Computed values

Within DFT (r2SCAN), hexagonal ScNi6In6 (P6/mmm, No. 191) is found to have a mass of Al taken up in step 1 relative to initial sample mass of 5.5 %.
Within DFT (r2SCAN), Ni4Zn3Al6Si (P63/mmc) is found to have a mass of Al taken up in step 1 relative to initial sample mass of 26.1 %.
hexagonal NbS (P-6m2, No. 187) was studied in DFT (r2SCAN), where its mass of Al taken up in step 1 relative to initial sample mass equals 2.7 %.
Within r2SCAN+rVV10, La2O2Br (I4/mmm) is found to have a mass of Al taken up in step 1 relative to initial sample mass of 1.7 %.